According to DFT (r2SCAN), MnRuAs$_{4}$ (space group P2/m) has an E$_{f}$ of -0.3 eV/atom.
At the DFT (r2SCAN) level, Ni3Pt4Sn (space group I4/mmm) shows an E$_{f}$ of -0.2 eV/atom.
At the DFT (r2SCAN) level, Sc$_{3}$Ir$_{2}$Ge$_{3}$ (space group Cmcm) shows an E$_{f}$ of -1.0 eV/atom.
At the HSEsol level, scheelite-type RbTcO$_{4}$ shows an E$_{f}$ of -1.7 eV/atom.
At the hybrid DFT (HSE06) level, Sr2ScTaO6 (space group P21/c) shows an E$_{f}$ of -3.3 eV/atom.
At the DFT (r2SCAN) level, Zr5N6 (space group P63/mcm) shows an E$_{f}$ of -1.8 eV/atom.
At the DFT (r2SCAN) level, GdInO$_{3}$ (space group P6$_{3}$/mmc) shows an E$_{f}$ of -2.8 eV/atom.
According to r2SCAN+rVV10, MgCdTe$_{2}$ (space group P3m1) has an E$_{f}$ of -0.8 eV/atom.
At the hybrid DFT (HSE06) level, Mg$_{2}$ZnAs$_{2}$ (space group P3m1) shows an E$_{f}$ of -0.6 eV/atom.
According to DFT (r2SCAN), Mn$_{5}$Ge (space group Cmmm) has an E$_{f}$ of -0.1 eV/atom.
According to DFT (r2SCAN), CoPt$_{15}$Se$_{16}$ (space group Fmmm) has an E$_{f}$ of -0.4 eV/atom.
According to revTPSS, AuTi3N (space group Pm-3m) has an E$_{f}$ of -1.1 eV/atom.
At the DFT (r2SCAN) level, Na$_{2}$Ni(CN)$_{4}$·3H$_{2}$O (space group P$\bar{1}$) shows an E$_{f}$ of -0.6 eV/atom.
According to r2SCAN+rVV10, Tb$_{32}$CuPo$_{31}$ (space group Pm$\bar{3}$m) has an E$_{f}$ of -1.2 eV/atom.
According to r2SCANh, Pb$_{8}$Zr$_{7}$SnO$_{24}$ (space group Pm$\bar{3}$m) has an E$_{f}$ of -2.5 eV/atom.
At the r2SCAN+rVV10 level, ilmenite-type MgSnO$_{3}$ shows an E$_{f}$ of -2.4 eV/atom.
At the hybrid DFT (HSE06) level, Cu$_{3}$TaSe$_{2}$S$_{2}$ (space group Cmm2) shows an E$_{f}$ of -0.7 eV/atom.
At the DFT (r2SCAN) level, Nb$_{48}$BeSi$_{15}$ (space group P1) shows an E$_{f}$ of -0.5 eV/atom.
According to DFT (r2SCAN), Ce$_{3}$AsS$_{3}$ (space group P2$_{1}$3) has an E$_{f}$ of -2.2 eV/atom.
At the DFT (r2SCAN) level, CeAuZn (space group Pnma) shows an E$_{f}$ of -0.7 eV/atom.
According to DFT-PBEsol, Zr$_{7}$Pd$_{16}$InGa$_{8}$ (space group Fm$\bar{3}$m) has an E$_{f}$ of -0.7 eV/atom.
At the DFT (r2SCAN) level, NaNd(SeO$_{4}$)$_{2}$ (space group P$\bar{1}$) shows an E$_{f}$ of -1.7 eV/atom.
At the DFT (r2SCAN) level, In$_{24}$SbAs$_{7}$O$_{56}$ (space group C2) shows an E$_{f}$ of -1.7 eV/atom.
According to DFT (r2SCAN), CuNbS$_{2}$ (space group P6$_{3}$/mmc) has an E$_{f}$ of -0.9 eV/atom.
At the DFT (r2SCAN) level, TiTa$_{2}$Mo (space group Immm) shows an E$_{f}$ of -0.1 eV/atom.
At the r2SCAN+U level, NiCaP2O7 (space group P-1) shows an E$_{f}$ of -2.6 eV/atom.
At the DFT (r2SCAN) level, Hf$_{2}$S$_{3}$ (space group C2/m) shows an E$_{f}$ of -1.8 eV/atom.
At the DFT (r2SCAN) level, SrMg$_{5}$ (space group Pmma) shows an E$_{f}$ of 0.0 eV/atom.
According to DFT (r2SCAN), InSiO$_{3}$ (space group P1) (treated as non-magnetic) has an E$_{f}$ of -2.3 eV/atom.
At the DFT (r2SCAN) level, Rh$_{7}$Al (space group Fm$\bar{3}$m) shows an E$_{f}$ of -0.3 eV/atom.
According to DFT (r2SCAN), thortveitite-type Ca$_{2}$As$_{2}$O$_{7}$ has an E$_{f}$ of -2.3 eV/atom.
At the DFT-PBEsol level, CaPtGe (space group Pnma) shows an E$_{f}$ of -0.9 eV/atom.